r²SCAN+rVV10 predicts that a metal-ferroelectric-metal stack of (111)-oriented Pca2_1 Hf₀.₅Zr₀.₅O₂ and Ir(111) electrodes at zero bias (6 cation planes thick, ordered alloy, fcc Ir strained to fit the film, abrupt single-domain model, polarization counted from cubic fluorite, with 1 O removed for each outermost cation at its top interface, polarized toward the top interface, planes counted from the interface that the polarization points away from) (remark: not checked against measurements) has a mean Bader charge per cation in cation plane 1 of 2.60 e, a mean Bader charge per cation in cation plane 2 of 2.67 e, a mean Bader charge per cation in cation plane 3 of 2.67 e, a mean Bader charge per cation in cation plane 4 of 2.67 e, a mean Bader charge per cation in cation plane 5 of 2.67 e and a mean Bader charge per cation in cation plane 6 of 2.14 e. r²SCAN+rVV10 gives a shorted capacitor of polar (Pca21) ZrO2 (001) on Ti-ended TiN(111) and under Mo(110) (8 cation planes thick, rock-salt TiN and bcc Mo strained to fit the film, abrupt single-domain model, polarization counted from cubic fluorite, polarized toward the top interface, planes counted from the interface that the polarization points away from) (remark: not checked against measurements) a mean Bader charge per cation in cation plane 1 of 2.25 e, a mean Bader charge per cation in cation plane 2 of 2.67 e, a mean Bader charge per cation in cation plane 3 of 2.68 e, a mean Bader charge per cation in cation plane 4 of 2.68 e, a mean Bader charge per cation in cation plane 5 of 2.68 e and a mean Bader charge per cation in cation plane 6 of 2.68 e. r²SCAN+rVV10 predicts that an MFM capacitor at V = 0 (film: Pca21 Hf₀.₅Zr₀.₅O₂ (001), both electrodes: IrO₂ (100) with O termination) (8 cation planes thick, ordered alloy, rutile IrO2 strained to fit the film, abrupt single-domain model, polarization counted from cubic fluorite, with 1 O removed for each outermost cation at its top interface, polarized away from the top interface, planes counted from the interface that the polarization points away from) (remark: not checked against measurements; an electrode reconstructed) has a mean Bader charge per cation in cation plane 1 of 2.53 e, a mean Bader charge per cation in cation plane 2 of 2.67 e, a mean Bader charge per cation in cation plane 3 of 2.67 e, a mean Bader charge per cation in cation plane 4 of 2.67 e, a mean Bader charge per cation in cation plane 5 of 2.67 e and a mean Bader charge per cation in cation plane 6 of 2.67 e. r²SCAN+rVV10 predicts that a RuAl/HfO₂/RuAl capacitor (polar Pca2_1 (001) film, (110) electrodes, short-circuited) (8 cation planes thick, CsCl-type RuAl strained to fit the film, abrupt single-domain model, polarization counted from cubic fluorite, polarized from bottom to top, with one O moved from the film's outermost layer into the electrode at the top interface, one per 79 Å², neutral cell, planes counted from the interface that the polarization points away from) (remark: not checked against measurements) has a mean Bader charge per cation in cation plane 1 of 2.48 e, a mean Bader charge per cation in cation plane 2 of 2.65 e, a mean Bader charge per cation in cation plane 3 of 2.65 e, a mean Bader charge per cation in cation plane 4 of 2.65 e, a mean Bader charge per cation in cation plane 5 of 2.66 e and a mean Bader charge per cation in cation plane 6 of 2.66 e. r²SCAN+rVV10 gives a TaC/Hf₀.₅Zr₀.₅O₂/TaC capacitor (polar Pca2_1 (001) film, (110) electrodes, short-circuited) (N = 8 cation planes, ordered alloy, strained rock-salt TaC fitted to the film, atomically sharp single-domain model, polarization referenced to cubic fluorite, plane index rising from the interface P points away from) (remark: not checked against measurements) a mean Bader charge per cation in cation plane 1 of 2.56 e, a mean Bader charge per cation in cation plane 2 of 2.66 e, a mean Bader charge per cation in cation plane 3 of 2.67 e, a mean Bader charge per cation in cation plane 4 of 2.67 e, a mean Bader charge per cation in cation plane 5 of 2.67 e and a mean Bader charge per cation in cation plane 6 of 2.66 e. r²SCAN+rVV10 gives an MFM capacitor at V = 0 (film: Pca21 Hf₀.₅Zr₀.₅O₂ (001), both electrodes: RuO₂ (100) with O termination) (8 cation planes thick, ordered alloy, rutile RuO2 strained to fit the film, abrupt single-domain model, polarization counted from cubic fluorite, with 1/2 N added for each outermost cation at its top interface, polarized toward the top interface, planes counted from the interface that the polarization points away from) (remark: not checked against measurements) a mean Bader charge per cation in cation plane 1 of 2.66 e, a mean Bader charge per cation in cation plane 2 of 2.67 e, a mean Bader charge per cation in cation plane 3 of 2.67 e, a mean Bader charge per cation in cation plane 4 of 2.67 e, a mean Bader charge per cation in cation plane 5 of 2.67 e and a mean Bader charge per cation in cation plane 6 of 2.67 e. r²SCAN+rVV10 predicts that a shorted capacitor of wurtzite Al0.67Sc0.33N (0001) between Mo(110) electrodes (8 cation planes thick, ordered alloy with zigzag chains of the rarer cation, bcc Mo strained to fit the film, abrupt single-domain model, with Hf in place of all the outermost cations at its top interface, polarized away from the top interface, planes counted from the interface that the polarization points away from) (remark: not checked against measurements) has a mean Bader charge per cation in cation plane 1 of 1.81 e, a mean Bader charge per cation in cation plane 2 of 2.22 e, a mean Bader charge per cation in cation plane 3 of 2.23 e, a mean Bader charge per cation in cation plane 4 of 2.23 e, a mean Bader charge per cation in cation plane 5 of 2.23 e and a mean Bader charge per cation in cation plane 6 of 2.23 e. r²SCAN+rVV10 predicts that an MFM capacitor at V = 0 (film: Pca21 Hf₀.₅Zr₀.₅O₂ (001), both electrodes: TiN (111) with Ti termination) (8 cation planes thick, ordered alloy, rock-salt TiN strained to fit the film, abrupt single-domain model, polarization counted from cubic fluorite, with 1/2 O removed and 1/2 F added for each outermost cation at its top interface, polarized toward the top interface, planes counted from the interface that the polarization points away from) (remark: not checked against measurements) has a mean Bader charge per cation in cation plane 1 of 2.20 e, a mean Bader charge per cation in cation plane 2 of 2.67 e, a mean Bader charge per cation in cation plane 3 of 2.67 e, a mean Bader charge per cation in cation plane 4 of 2.67 e, a mean Bader charge per cation in cation plane 5 of 2.67 e and a mean Bader charge per cation in cation plane 6 of 2.67 e. r²SCAN+rVV10 gives a shorted FeCAP made of (111)-oriented Pca21 HfO₂ and Ru(0001) electrodes (6 cation planes thick, hcp Ru strained to fit the film, abrupt single-domain model, polarization counted from cubic fluorite, with 1/2 F added for each outermost cation at its top interface, polarized toward the top interface, planes counted from the interface that the polarization points away from) (remark: not checked against measurements) a mean Bader charge per cation in cation plane 1 of 2.57 e, a mean Bader charge per cation in cation plane 2 of 2.66 e, a mean Bader charge per cation in cation plane 3 of 2.66 e, a mean Bader charge per cation in cation plane 4 of 2.66 e, a mean Bader charge per cation in cation plane 5 of 2.66 e and a mean Bader charge per cation in cation plane 6 of 2.62 e. r²SCAN+rVV10 gives a shorted capacitor of polar (Pca21) Hf0.5Zr0.5O2 (001) between W(110) electrodes (8 cation planes thick, ordered alloy, bcc W strained to fit the film, abrupt single-domain model, polarization counted from cubic fluorite, with Nb in place of the metal of the electrode's first plane at its top interface, polarized toward the top interface, planes counted from the interface that the polarization points away from) (remark: not checked against measurements) a mean Bader charge per cation in cation plane 1 of 2.43 e, a mean Bader charge per cation in cation plane 2 of 2.67 e, a mean Bader charge per cation in cation plane 3 of 2.67 e, a mean Bader charge per cation in cation plane 4 of 2.67 e, a mean Bader charge per cation in cation plane 5 of 2.67 e and a mean Bader charge per cation in cation plane 6 of 2.67 e. r²SCAN+rVV10 gives an MFM capacitor at V = 0 (film: Pca21 Hf₀.₅Zr₀.₅O₂ (001), both electrodes: TaN (111) with Ta termination) (8 cation planes thick, ordered alloy, rock-salt TaN strained to fit the film, abrupt single-domain model, polarization counted from cubic fluorite, with 1/2 O added for each outermost cation at its top interface, polarized toward the top interface, planes counted from the interface that the polarization points away from) (remark: not checked against measurements; an electrode reconstructed) a mean Bader charge per cation in cation plane 1 of 2.30 e, a mean Bader charge per cation in cation plane 2 of 2.66 e, a mean Bader charge per cation in cation plane 3 of 2.67 e, a mean Bader charge per cation in cation plane 4 of 2.67 e, a mean Bader charge per cation in cation plane 5 of 2.67 e and a mean Bader charge per cation in cation plane 6 of 2.67 e. r²SCAN+rVV10 predicts that a shorted capacitor of tetragonal (P4mm) PbTiO3 (001) between SrO-ended SrRuO3(001) electrodes (17 cation planes thick, ending in TiO2, cubic perovskite SrRuO3 strained to fit the film, abrupt single-domain model, with Nb in place of all the outermost cations at its top interface, polarized away from the top interface, reached by spontaneous reversal from the opposite polarity, planes counted from the interface that the polarization points away from) (remark: not checked against measurements) has a mean Bader charge per cation in cation plane 1 of 2.85 e, a mean Bader charge per cation in cation plane 2 of 1.43 e, a mean Bader charge per cation in cation plane 3 of 2.30 e, a mean Bader charge per cation in cation plane 4 of 1.43 e, a mean Bader charge per cation in cation plane 5 of 2.29 e and a mean Bader charge per cation in cation plane 6 of 1.43 e. r²SCAN+rVV10 gives a w-Ga₀.₆₇Sc₀.₃₃N(0001) capacitor (Pd(111) electrodes, shorted, V = 0) (8 cation layers thick, ordered alloy with zigzag minority-cation chains, fcc Pd strained to match the film, abrupt interfaces, single domain, layers numbered from the interface the polarization points away from) (remark: not checked against measurements) a mean Bader charge per cation in cation plane 1 of 1.69 e, a mean Bader charge per cation in cation plane 2 of 1.70 e, a mean Bader charge per cation in cation plane 3 of 1.70 e, a mean Bader charge per cation in cation plane 4 of 1.70 e, a mean Bader charge per cation in cation plane 5 of 1.70 e and a mean Bader charge per cation in cation plane 6 of 1.70 e. r²SCAN+rVV10 predicts that a tetragonal PbZr₀.₅Ti₀.₅O₃(001) film (space group P4mm) between two short-circuited SrO-terminated SrVO₃(001) electrodes (17 cation planes thick, ending in (Zr,Ti)O2, ordered alloy, cubic perovskite SrVO3 strained to fit the film, abrupt single-domain model, planes counted from the interface that the polarization points away from) (remark: not checked against measurements) has a mean Bader charge per cation in cation plane 1 of 2.45 e, a mean Bader charge per cation in cation plane 2 of 1.40 e, a mean Bader charge per cation in cation plane 3 of 2.47 e, a mean Bader charge per cation in cation plane 4 of 1.41 e, a mean Bader charge per cation in cation plane 5 of 2.47 e and a mean Bader charge per cation in cation plane 6 of 1.41 e. r²SCAN+rVV10 gives a shorted capacitor of wurtzite Al0.67Sc0.33N (0001) on Mo(110) and under Al(111) (8 cation planes thick, ordered alloy with zigzag chains of the rarer cation, bcc Mo and fcc Al strained to fit the film, abrupt single-domain model, polarized toward the top interface, planes counted from the interface that the polarization points away from) (remark: not checked against measurements) a mean Bader charge per cation in cation plane 1 of 2.18 e, a mean Bader charge per cation in cation plane 2 of 2.23 e, a mean Bader charge per cation in cation plane 3 of 2.23 e, a mean Bader charge per cation in cation plane 4 of 2.23 e, a mean Bader charge per cation in cation plane 5 of 2.23 e and a mean Bader charge per cation in cation plane 6 of 2.22 e. r²SCAN+rVV10 predicts that a metal-ferroelectric-metal stack of (111)-oriented Pca2_1 Hf₀.₅Zr₀.₅O₂ and Rh(111) electrodes at zero bias (6 cation planes thick, ordered alloy, fcc Rh strained to fit the film, abrupt single-domain model, polarization counted from cubic fluorite, with 1/2 O added for each outermost cation at its top interface, polarized toward the top interface, planes counted from the interface that the polarization points away from) (remark: not checked against measurements) has a mean Bader charge per cation in cation plane 1 of 2.60 e, a mean Bader charge per cation in cation plane 2 of 2.67 e, a mean Bader charge per cation in cation plane 3 of 2.67 e, a mean Bader charge per cation in cation plane 4 of 2.67 e, a mean Bader charge per cation in cation plane 5 of 2.67 e and a mean Bader charge per cation in cation plane 6 of 2.62 e. r²SCAN+rVV10 predicts that a shorted capacitor of wurtzite Ga0.67Sc0.33N (0001) between Zr-ended ZrN(111) electrodes (8 cation planes thick, ordered alloy with zigzag chains of the rarer cation, rock-salt ZrN strained to fit the film, single domain, planes counted from the interface that the polarization points away from) (remark: not checked against measurements; an interface reacted) has a mean Bader charge per cation in cation plane 1 of 1.55 e, a mean Bader charge per cation in cation plane 2 of 1.67 e, a mean Bader charge per cation in cation plane 3 of 1.69 e, a mean Bader charge per cation in cation plane 4 of 1.70 e, a mean Bader charge per cation in cation plane 5 of 1.70 e and a mean Bader charge per cation in cation plane 6 of 1.69 e. r²SCAN+rVV10 predicts that a w-Al₀.₆₇Sc₀.₃₃N(0001) capacitor (Pd(110) electrodes, shorted, V = 0) (8 cation layers thick, ordered alloy with zigzag minority-cation chains, fcc Pd strained to match the film, abrupt interfaces, single domain, layers numbered from the interface the polarization points away from) (remark: not checked against measurements; the electrode is strained by up to 5.6%; an electrode reconstructed) has a mean Bader charge per cation in cation plane 1 of 2.22 e, a mean Bader charge per cation in cation plane 2 of 2.23 e, a mean Bader charge per cation in cation plane 3 of 2.22 e, a mean Bader charge per cation in cation plane 4 of 2.22 e, a mean Bader charge per cation in cation plane 5 of 2.23 e and a mean Bader charge per cation in cation plane 6 of 2.22 e. r²SCAN+rVV10 predicts that a shorted FeCAP made of (001)-oriented Pca21 ZrO₂ and W(110) electrodes (10 cation layers thick, bcc W electrodes strained to the film, abrupt single-domain model, P relative to cubic fluorite, layers numbered from the interface P points away from) (remark: not checked against measurements) has a mean Bader charge per cation in cation plane 1 of 2.46 e, a mean Bader charge per cation in cation plane 2 of 2.68 e, a mean Bader charge per cation in cation plane 3 of 2.68 e, a mean Bader charge per cation in cation plane 4 of 2.68 e, a mean Bader charge per cation in cation plane 5 of 2.68 e and a mean Bader charge per cation in cation plane 6 of 2.68 e. r²SCAN+rVV10 gives a hexagonal wurtzite Al₀.₆₇Sc₀.₃₃N(0001) slab between the Ti-terminated (111) surfaces of two TiN electrodes shorted together (8 cation planes thick, ordered alloy with zigzag chains of the rarer cation, rock-salt TiN strained to fit the film, abrupt single-domain model, polarized from bottom to top, with one added H atom in the bottom electrode, one per 55 Å², neutral cell, planes counted from the interface that the polarization points away from) (remark: not checked against measurements; the electrode is strained by up to 5.6%) a mean Bader charge per cation in cation plane 1 of 2.15 e, a mean Bader charge per cation in cation plane 2 of 2.23 e, a mean Bader charge per cation in cation plane 3 of 2.23 e, a mean Bader charge per cation in cation plane 4 of 2.23 e, a mean Bader charge per cation in cation plane 5 of 2.23 e and a mean Bader charge per cation in cation plane 6 of 2.23 e.